Computed values

compound & case & method & result \\
\hline
interstitial H at the Σ7 (321)[-111] symmetric tilt grain boundary in CsCl-type RuAl & 3.0 solute atoms per nm² & r2SCAN & shortest H–Ru interatomic distance 1.74 Å; shortest H–Al interatomic distance 1.94 Å; H solute Bader net charge -0.41 e; change in grain boundary normal expansion with respect to the clean boundary 0.12 Å \\
H at the Σ7 (21-30)[0001] symmetric tilt grain boundary in hcp Ru & interstitial, 3.28 solute atoms per nm² & r2SCAN & shortest H–Ru interatomic distance 1.89 Å; H solute Bader net charge -0.22 e; change in grain boundary normal expansion with respect to the clean boundary 0.06 Å \\